DFT results

With r2SCAN meta-GGA, we obtain for an arsenic-on-nitrogen substitution (As(N)) in beta-silicon nitride (P63/m, hexagonal) (6h N site, charge -2, As relaxed off the site) a d(As–Si) for the 2 closest Si neighboring As or its starting site of 2.20 angstrom, an As–Si bond-stretching force constant k (2 closest Si among the neighbours of As and of its original site) of 14.4 eV/Å², a 3rd shortest As–Si distance, counting neighbors of As and of its unrelaxed position of 2.23 angstrom and a radial force constant for the 3rd shortest As–Si contact (counting Si atoms neighbouring As or its unrelaxed site) of 12.0 eV/Å².